First-principles data

When the P21/c monoclinic phase of ZrO₂ with Mg dopants on 6.25% of cation sites and Mo co-dopants on 6.25% (stress-free, one quasi-random Zr28Mg2Mo2O64 cell) is calculated with r2SCAN+rVV10 (remark: not checked against measurements), the Hill-averaged bulk modulus is 156 GPa and the G_VRH is 85 GPa.
When vacancy-compensated, anion-doped Pca2₁ HfO₂ with C on 3.12% of anion sites and 3.12% of O sites empty (stress-free, Hf32C2O60 cell) is calculated with DFT-LDA (remark: not checked against measurements), the Hill-averaged bulk modulus is 233 GPa and the G_VRH is 111 GPa.
We ran r2SCAN meta-GGA on o-Hf₀.₅Zr₀.₅O₂ (Pca2_1) anion-codoped with N (3.12% of the anion sites) and F (3.12% of the anion sites) (stress-free, one quasi-random Hf16Zr16O60N2F2 cell) (remark: not checked against measurements) and found that its Hill-averaged bulk modulus is 216 GPa and its G_VRH is 110 GPa.
We ran DFT (PBEsol) on cation-codoped polar orthorhombic HfO₂ containing La (3.12% of cation sites) and P (3.12% of cation sites) (stress-free, one quasi-random Hf30LaPO64 cell) (remark: not checked against measurements) and found that its Hill-averaged bulk modulus is 200 GPa and its G_VRH is 97 GPa.
When polar orthorhombic (Pca21) HfO2 with Se on 3.12% of the anion sites (stress-free, Hf32O62Se2 cell) is calculated with r2SCAN meta-GGA (remark: not checked against measurements), the Hill-averaged bulk modulus is 207 GPa and the G_VRH is 100 GPa.
We ran r2SCAN meta-GGA on polar o-HfO₂ co-doped with cation-site Y (6.25%) and anion-site H (3.12%) (stress-free, one quasi-random Hf30Y2O62H2 cell) (remark: not checked against measurements) and found that its Hill-averaged bulk modulus is 214 GPa and its G_VRH is 111 GPa.
When polar orthorhombic (Pca21) HfO2 with Al on 3.12% of the cation sites, Sc on 3.12% of the cation sites and compensating vacancies on 1.56% of the O sites (stress-free, one quasi-random Hf30AlScO63 cell) is calculated with DFT-LDA (remark: not checked against measurements), the Hill-averaged bulk modulus is 223 GPa and the G_VRH is 110 GPa.
When cation-codoped polar orthorhombic HfO₂ containing Sr (3.12% of cation sites) and Mo (3.12% of cation sites) (stress-free, one quasi-random Hf30SrMoO64 cell) is calculated with r2SCAN+rVV10 (remark: not checked against measurements), the Hill-averaged bulk modulus is 207 GPa and the G_VRH is 111 GPa.